cubic antiperovskite potassium auride oxide | PBE | calculated E_gap: 0.5 eV
rutile GeO2 [P42/mnm], -0.5% biaxial strain in the (001) plane | PBE0 | calculated E_gap: 4.4 eV [expt.: unstrained GeO2 (rutile, P42/mnm): band gap = 4.68 eV]
zinc-blende ZnS [No. 216], P = 1.5 GPa | PBE+D3 | calculated E_gap: 2.3 eV [expt.: ZnS (zincblende, F-43m) at ambient pressure: band gap = 3.68 eV (300 K)]
diniobium carbide [No. 164], P = 3 GPa | PBEsol | calculated E_gap: 0.0 eV [expt.: NbC0.5 (alloy, orthorhombic) at ambient pressure: band gap = 0 eV (a metal, no gap)]